Simulation summary

Calculations on a single Ir adatom at a B-type step on Ir(111) with Zn in every other edge site with transition-state theory on r²SCAN+rVV10 (remark: this method missed its lab check on barriers; the adatom is metastable, as it's lower once it enters or rearranges the surface; the program warned about an electronic state; the added element's arrangement is assumed; the prefactor is assumed, and may be tenfold off) yield a push-out rate per path for descending the step at 25 °C of 5.7e+07 s⁻¹, a push-out rate per path for descending the step at 100 °C of 4.8e+08 s⁻¹, a push-out rate per path for descending the step at 250 °C of 5.5e+09 s⁻¹ and a push-out rate per path for descending the step at 400 °C of 2.1e+10 s⁻¹.
With transition-state theory on r²SCAN+rVV10, we obtain for tetrakis(dimethylamido)molybdenum adsorbed on a full inhibitor layer of aniline (bound by aniline + OH* → C6H6N* + H2O; 4.5 per nm²), less one molecule per cell, on a-Al<sub>2</sub>O<sub>3</sub> (7.2 OH/nm²) (1.11 nm² cell, gas at 10 Pa) (remark: not checked against measurements; one patch of a glass that a learned potential made; the slab has a lower form; with estimated vibrations) a base-10 logarithm of the equilibrium fractional coverage of the intact adsorbate at 250 °C, without reactions of -9.0.
Calculations on the reaction H2S(g) → SH* + H* (dissociative adsorption; SH goes to the In atom and H to the P atom) at two top atoms that surface each other across a trough (bare In and bare P) on bare (110) face of InP (1.47 nm² cell) with transition-state theory on HSE06-D3(BJ)//r²SCAN+rVV10 (remark: r2SCAN+rVV10 missed its lab check on barriers) yield a decadic logarithm of the unimolecular rate constant (s⁻¹) for reaction of the adsorbed complex at 400 °C of 11.4, a decadic logarithm of the unimolecular rate constant (s⁻¹) for reaction of the adsorbed complex at 550 °C of 11.6 and a decadic logarithm of the unimolecular rate constant (s⁻¹) for reaction of the adsorbed complex at 700 °C of 11.8.
Calculations on decomposition of P2* to 2 P* on Si-terminated CoSi<sub>2</sub>(111) with RPBE//rev-vdW-DF2 (remark: not checked against measurements) yield a reaction energy with each species adsorbed separately of 0.24 eV.
With transition-state theory on rev-vdW-DF2//r²SCAN+rVV10, we obtain for the reaction Mo(CO)6 → Mo(CO)5* + CO on SiOCH model surface of methylated a-SiO<sub>2</sub> (2.8 Si-CH<sub>3</sub>/nm², 1.4 OH/nm²) (1.45 nm² cell, gas at 10 Pa) (remark: this method missed its lab check on sticking probabilities; one patch of a glass that a learned potential made; the slab may have a lower form) an Arrhenius activation energy at 250 °C, relative to the adsorbed state of 1.34 eV, a log10 of the rate constant from the adsorbed state in s⁻¹ at 250 °C of 0.7, a log10 of the reverse rate constant in s⁻¹ at 250 °C of 10.4 and a lg of the reactive collision probability at the surface at 250 °C of -12.5.
Calculations on Ta<sub>Hf</sub> in monoclinic hafnia (#14) (charge 0, spin 1/2, about C1 symmetry, nucleus: O with 1 Ta at 2.15 Å and 3 Hf at 2.15 to 2.24 Å, 2.15 Å from the atom with the most spin) with DD-PBE0 on HSE06 geometries yield a ¹⁷O isotropic hyperfine coupling constant of 0.94 MHz, an anisotropic ¹⁷O hyperfine coupling constant b (A∥ = a + 2b) of -3.81 MHz and a ∫(ρ↑ − ρ↓) dV over the atom's Voronoi cell of 0.038 electrons.
Calculations on an isolated Sb⁰–Pb⁰ atom pair (lowest electronic state found, head-on collision, by centre-of-mass energy) with scalar-relativistic ωB97M-V (remark: not checked against measurements; lacks spin-orbit coupling, which matters here) yield a r<sub>min</sub> at 1 eV of 2.106 Å, a r<sub>min</sub> at 3 eV of 2.004 Å, a r<sub>min</sub> at 10 eV of 1.812 Å, a r<sub>min</sub> at 30 eV of 1.577 Å and a r<sub>min</sub> at 100 eV of 1.295 Å.
With CCSD(T)//ωB97X-D3(BJ), we obtain for gas-phase formation of a rearranged SiH<sub>3</sub>O⁺ ion via e⁻ + ZrCl<sub>3</sub>(OSiH<sub>3</sub>) → ZrCl<sub>3</sub> + SiH<sub>3</sub>O⁺ + 2e⁻ (remark: not checked against measurements) a 0 K thermochemical threshold energy of 11.97 eV.
Calculations on an O atom (bonded to 2 Ga and 1 Zn at 1.83 to 2.02 Å) in reduced-density amorphous InGaZnO<sub>4</sub> (ρ = 5.53 g cm⁻³) (defect-free, quenched sample 3) with r²SCAN with semicore states (remark: such values missed their lab check; a learned potential made the glass) yield a ¹⁷O quadrupolar coupling constant C_Q of 3.73 MHz.
Calculations on YNiGa2 (Cmcm) (r2SCAN structure, axes a < c < b) with PBEsol + Boltzmann transport with a constant mean free path (remark: the same calculation in r2SCAN missed its lab check; so anisotropic that a polycrystal's value can lie far from the mean) yield a 1/(e·abs(mean R<sub>H</sub>)) at 295 K of 2.54 ×10²² cm⁻³ and a μ<sub>H</sub>/λ at 295 K (mean free path λ in nm) of 1.40 cm²/(V s).
With DFT-r2SCAN, we obtain for a Ga atom (neighbours O at 1.83, 1.83, 1.84, 1.96 and 2.25 Å; nearest metal In at 2.95 Å; 3.95 Å from the defect) at interstitial H (charge 0; as H on metal; nearest metals In at 1.9 Å, Ga at 2.3 Å, In at 2.5 Å, Ga at 2.9 Å and In at 3.1 Å) in amorphous oxide of In and Ga in the atomic ratio 1:1 (remark: a learned potential made the glass; the structure isn't a minimum in HSE06; this method's Ga and In couplings were 30 to 70% too small in two measured radicals; the isotropic part lacks core polarization; this form is never the stable one in HSE06) a Fermi contact term of the ⁶⁹Ga nucleus of -29.5 MHz, a ⁶⁹Ga hyperfine tensor principal component with the smallest absolute value of -24.3 MHz, a principal ⁶⁹Ga HFCC (middle in magnitude) of -31.5 MHz and a gallium-69 principal hyperfine parameter A of largest magnitude of -32.6 MHz.
With a collision-limit estimate on PBE0-D3(BJ), we obtain for the gas-phase reaction NI2 → NI + I (remark: not checked against measurements) an upper bound on log10(k∞/s⁻¹) at 200 °C of 1.5, an upper bound on log10(k∞/s⁻¹) at 300 °C of 4.0 and an upper bound on log10(k∞/s⁻¹) at 400 °C of 5.7.
With r²SCAN+rVV10, we obtain for free-standing 2H-MoSe<sub>2</sub> monolayer with Cu at the Mo site a ground-state charge for electron chemical potential at midgap of 0.00 e.
Calculations on the gas-phase reaction AlH2(CH3CH(CH3)O) → AlH2(CH3) + CH3CHO with r²SCAN-D4//PBE0-D3(BJ) (remark: the same calculation in ωB97M-V missed its lab check on main-group barriers; the saddle lies below the separated products) yield an activation enthalpy of an individual reaction step at 298 K of 135.8 kJ/mol.
With rev-vdW-DF2, we obtain for Al(CH<sub>3</sub>CH(CH<sub>2</sub>)CH<sub>3</sub>)F<sub>2</sub>* → AlF<sub>2</sub>* + CH<sub>3</sub>CH(CH<sub>2</sub>)CH<sub>3</sub>* on CoAl(110) (mixed Al/Co termination) (remark: this method puts whole depositions too far uphill) a reaction energy with each species adsorbed separately of -0.18 eV.
With r²SCAN+rVV10, we obtain for the removal of one surface atom as RuO3(g) on O-covered Ru(10-10) at a coverage of 26.2 O atoms/nm², starting from the clean surface (0.92 nm² cell) (remark: not checked against measurements; a rebuilt layer, which a real surface needn't reach; an upper bound; its electronic state is in doubt; r2SCAN+rVV10's magnetism here may be an artefact) a lowest-energy removal cost among the sites examined, any ligands taken off the surface of 6.32 eV.
With DFT-PBEsol, we obtain for the polar Pca2₁ phase of Hf<sub>0.5</sub>Zr<sub>0.5</sub>O<sub>2</sub> with 12.5 cat.% In and compensating vacancies on 3.12% of O sites (stress-free, one quasi-random Hf14Zr14In4O62 cell) (remark: not checked against measurements) an a-axis lattice parameter of 5.235 Å, a unit-cell dimension along the b axis of 5.053 Å and a lattice parameter c of 5.096 Å.
With r²SCAN+rVV10, we obtain for calcium and titanium co-doped zinc blende GaN, 25 at.% Ca and 25 at.% Ti on the cation sublattice (stress-free, one quasi-random Ga24Ca12Ti12N48 cell) an effective coordination number (ECN) of Ga of 3.9, a mean interatomic distance from Ga to its bonded neighbors of 1.966 Å, an effective coordination number (ECN) of Ti of 3.8, a mean interatomic distance from Ti to its bonded neighbors of 1.926 Å, an effective coordination number (ECN) of Ca of 3.9 and a mean interatomic distance from Ca to its bonded neighbors of 2.276 Å.
With r²SCAN-D4//ωB97X-D3(BJ), we obtain for the gas-phase electron-impact dissociative ionization e + TiCl<sub>3</sub>(NC<sub>4</sub>H<sub>8</sub>) → TiCl<sub>3</sub>⁺ + NC<sub>4</sub>H<sub>8</sub> + 2e (ligand: pyrrolidino) (remark: not checked against measurements) a 0 K thermochemical threshold energy of 11.84 eV.
With rev-vdW-DF2, we obtain for a substitutional S atom in the top layer of Cu(110) (remark: metastable, as the impurity lies lower away from the site) a signed vertical distance of S above the clean slab's top atoms of 0.04 Å, an off-site displacement of S of 0.04 Å, a S–Cu NN distance of 2.50 Å, an AIM atomic charge q_S of -0.65 e and a maximum atomic displacement d<sub>max</sub> in the host of 0.05 Å.
Calculations on an O vacancy near the interface of Al2O3 on Ga-terminated GaAs(001) (2.5 Å into the amorphous Al2O3 from interface 1, the upper cation-terminated (001) face of GaAs against Al2O3, total charge +1, reaction: H in the O vacancy → the vacancy + H on a nearby anion) with r²SCAN + harmonic transition-state theory (remark: one path at one site in one model; may include a change elsewhere in the stack; only H's modes are counted; no tunnelling; not checked against measurements) yield a forward-rate isotope ratio, H over D, at T = 125 °C of 2.0 and a forward-rate isotope ratio, H over D, at T = 400 °C of 1.7.
Calculations on the reaction of adsorbed Al(CH<sub>3</sub>)<sub>2</sub> with adsorbed TiCl<sub>4</sub> to give adsorbed Al(CH<sub>3</sub>)<sub>2</sub>Cl and adsorbed TiCl<sub>3</sub> on Al-terminated γ-TiAl(110) with harmonic transition-state theory on RPBE//rev-vdW-DF2 (remark: may include the slab's own magnetism; only an estimate, as no saddle converged) yield a log10(k<sub>f</sub>/s⁻¹) at 200 °C, per site at unit coverages of 7.7, a log10(k<sub>f</sub>/s⁻¹) at 300 °C, per site at unit coverages of 8.5, a log10(k<sub>f</sub>/s⁻¹) at 400 °C, per site at unit coverages of 9.0 and a log10 of the site-normalized backward rate constant in s⁻¹ at unit coverages, 300 °C of 8.5.
Calculations on Zr lattice sites left vacant at random in ZrAl intermetallic (#63) (6.2 per 100 lattice sites, or 12% of the Zr sites) with DFT-PBEsol (remark: many defects may have changed form on relaxing) yield a typical spacing from one zirconium atom to the closest other zirconium atom of 3.17 Å, a typical d<sub>NN</sub>(Zr→Al) of 2.83 Å and a typical spacing from one aluminum atom to the closest other aluminum atom of 2.60 Å.
With rev-vdW-DF2, we obtain for SiH3OC(CH3)(CHC(CH3)(O)) adsorbed on Ni/Si-terminated NiSi(111) (remark: a lower, chelated state may have been missed) a ΔZPE of adsorption of -0.01 eV, a Bader net charge Q<sub>ads</sub> of -1.47 e, a work function change upon adsorption at one adsorbate per 1.16 nm² of -0.92 eV and a largest harmonic frequency of the adsorbed species of 3051 cm⁻¹.
Calculations on a metal with a share of the trapped electrons at interstitial H (charge -1; with two electrons trapped on metals) in amorphous In-Zn oxide (In:Zn = 1:2) with LAK on r²SCAN geometries (remark: such values missed their lab check; a learned potential made the glass; most sites may ionize in a larger cell; most sites are probably less stable than at charge +1) yield a mean absolute ⁶⁷Zn quadrupolar coupling constant C_Q over 4 sites where that atom is Zn of 18.5 MHz, a ⁶⁷Zn NMR quadrupolar coupling magnitude abs(C_Q), lowest of 4 Zn sites of 15.6 MHz, a maximum magnitude of the ⁶⁷Zn quadrupolar coupling constant C_Q over 4 sites where that atom is Zn of 23.5 MHz and a standard deviation (1σ) of the magnitude of the ⁶⁷Zn quadrupolar coupling constant C_Q over 4 Zn sites of 3.6 MHz.
With DFT-r2SCAN, we obtain for an O atom (bonded to 3 In and 1 Ga at 2.05 to 2.29 Å) in amorphous oxide with a metal composition of In:Ga:Zn = 4:1:1 (defect-free, quenched sample 1) (remark: such values missed their lab check; a learned potential made the glass) a ¹⁷O quadrupolar coupling constant C_Q of -1.76 MHz and a quadrupolar asymmetry of 0.82.
Calculations on the gas-phase dissociative electron attachment e⁻ + PH2(NEtMe) → PH(NEtMe) + H⁻ with r²SCAN-D4//ωB97X-D3(BJ) (remark: not checked against measurements) yield a 0 K thermochemical threshold energy of 2.29 eV.
With DFT-PBEsol, we obtain for the calcium platinum arsenide CaPtAs (#109) (r2SCAN structure) a ⟨v<sub>F</sub>⟩ of 4.66 ×10⁵ m/s.
With HSE06 ΔSCF on r²SCAN geometries, we obtain for an O atom (neighbours Zn at 1.88 Å (which has 3 O), Zn at 2.05 Å (4 O), Zn at 2.06 Å (4 O), In at 2.19 Å (6 O); 3.36 Å from the defect) at an O vacancy holding one H (charge +1; as H on metal; the missing O was bonded to 1 In and 3 Zn; nearest metals Zn at 1.9 Å, Zn at 1.9 Å, Zn at 2.5 Å, In at 2.7 Å and In at 3.3 Å) in amorphous In-Zn oxide (In:Zn = 1:3) (remark: not checked against measurements; a learned potential made the glass; the structure isn't a minimum in HSE06; without the cell's charged background, about 0.2 eV higher per unit of positive charge) an O 1s XPS binding energy shift vs. the mean over O atoms in the defect-free film of 0.59 eV.
Calculations on an O atom (bonded to 2 Si at 1.63 Å with an angle of 128°; 3.4 Å from the defect's centre; 4.7 Å into the amorphous SiO2 from the interface) at a Si dangling bond (backed by three O) (charge 0; spin moment 1 μB; 3.1 Å into the amorphous SiO2 from the interface) in a stack of Si(001) with an overlayer of SiO<sub>2</sub> with r²SCAN ΔSCF on HSE06 geometries (remark: atoms' shifts narrowly missed their lab check; one small model of the interface; the mean of any spin-split line) yield an E<sub>B</sub>(O 1s, with defect) − E<sub>B</sub>(O 1s, same atom without defect) of 0.00 eV.
Calculations on perovskite SrTiO3 with 1 Ba for Sr in 4 formula units ((001) film clamped to the lattice of SrRuO3, space group Pm, pseudocubic axes a ≤ b) with DFT (LDA) (remark: the same calculation in r2SCAN+rVV10 missed its lab check; for one orientation of the dopants; the cell is polar, so this may be a frozen ferroelectric's response; its symmetry isn't settled; r2SCAN+rVV10 missed a lab check of how strain shifts anatase's soft mode; omits the quantum motion that keeps real SrTiO3 non-polar) yield a soft-mode frequency along the a axis of -10 cm⁻¹, a wavenumber of the soft transverse optical phonon polarised along b of -10 cm⁻¹, a soft phonon frequency for polarization along c of 99 cm⁻¹, a soft-mode share of the a-axis lattice permittivity of 0.32, a b-axis soft-mode contribution normalized to the b-axis ionic dielectric constant of 0.32 and a ratio of the soft-mode dielectric strength to the ionic permittivity along c of 0.33.
With RPBE//r²SCAN+rVV10, we obtain for the etch step (*O)2(*SiH)SiH + H(g) → (*O)(*SiH)SiH• + *OH (H• breaking the Si-O back bond, from the O side; O inserted in two of its back bonds) on Si(100)(2×1) with two H atoms per dimer (one on each Si) (1.18 nm² cell) (remark: not checked against measurements) a reaction energy from separated reactants to product of -0.14 eV.